RPBE at r2SCAN's lattice run on wurtzite GaN (P6_3mc, no. 186), pair made of scandium at the gallium position and a nitrogen interstitial (Sc_Ga–N_i), Cs geometry, charge q = +2 finished: N–N bond length at the defect = 1.194 Å
r2SCAN+rVV10 run on adsorbate-free Cu(100), N atom (bonded to N, and to 2 Cu of the surface) of intact adsorbed N2O, surface concentration Γ = 0.99 nm⁻² (remark: at best metastable, as a reacted form is lower) finished: bonded N–N distance = 1.26 Å, shortest N–Cu_surf bond distance = 1.89 Å, d_max(N–Cu) to the surface = 1.94 Å, vertical position with respect to the top non-H surface atom prior to adsorption = 1.3 Å